Computed values

Calculations on rhombohedral Ga2In3P4As in #160 with DFT (PBE) yield a compression modulus of 61 GPa. Calculations on monoclinic NiRuGe2 in #4 with PET-OMat-S (machine-learned potential) yield a compression modulus of 153 GPa. With GFN1-xTB (tight binding), we obtain for monoclinic Al3Ga3AsP5 in #8 a compression modulus of 62 GPa. Calculations on CoNi4Si10 in C2/m with MACE-MPA-0 (machine-learned potential) yield a compression modulus of 176 GPa. Calculations on orthorhombic GaIn4Sb5 in #44 with DFT (PBEsol) yield a compression modulus of 44 GPa. Calculations on orthorhombic NiPt2Fe in #47 with DFT (PBEsol) yield a compression modulus of 240 GPa. Calculations on tetragonal GaAlP2 in #115 with GFN1-xTB (tight binding) yield a compression modulus of 69 GPa. Calculations on tetragonal CdMn2Si in #123 with PET-OMat-S (machine-learned potential) yield a compression modulus of 115 GPa. With PET-MAD-S 1.6 (machine-learned potential), we obtain for rhombohedral Ga2CaSb2 in #166 a compression modulus of 46 GPa. Calculations on cubic CdZn3S4 in #215 with PET-OMAD-S+D3(BJ) (machine-learned potential) yield a compression modulus of 77 GPa. With DFT (PBE), we obtain for tetragonal AlCu2Ti in #99 a compression modulus of 126 GPa. With DFT (PBEsol), we obtain for GaVC2 in P63mc a compression modulus of 172 GPa. With PET-OMat-S (machine-learned potential), we obtain for orthorhombic NbTaN2 in #25 a compression modulus of 330 GPa. Calculations on InAlO3 in C2/m with SevenNet-l3i5 (machine-learned potential) yield a compression modulus of 139 GPa. With PET-OMat-S (machine-learned potential), we obtain for rhombohedral In5P3As2 in #160 a compression modulus of 53 GPa. With DFT (PBEsol), we obtain for monoclinic Sn2Si3GeN8 in #6 a compression modulus of 143 GPa.